Simulation summary

At the r²SCAN level, BaGeAs$_{2}$ (#122) shows an incompressibility of 44 GPa. At the OFR2 level, Fe2NiSi (Fm-3m) shows a mass per unit volume of 7.83 g cm⁻³ and a N(E$_{F}$) of 0.69 per eV per atom.